At the r2SCAN level, the Al-P pair (Al on Cu's site and P on Cu's site) in cubic Cu (Fm-3m) (108-site supercell, pair separation 2.71 Å, lattice-site separation 2.53 Å, 4 common host neighbors) shows a minimum P-Cu distance of 2.43 angstrom and a distance of the phosphorus atom from its nominal lattice position of 0.12 angstrom.

At the r2SCAN level, P substituting for Al at the (211) twin boundary in θ-CuAl2 (1.36 at/nm² of solute) (remark: may include another fault beside the boundary) shows a shortest P–Cu interatomic distance of 2.29 angstrom, a shortest P–Al interatomic distance of 2.40 angstrom, a QTAIM (Bader) atomic charge of the P solute of -1.79 e and a grain boundary expansion relative to the clean boundary, measured along the boundary normal of 0.02 angstrom.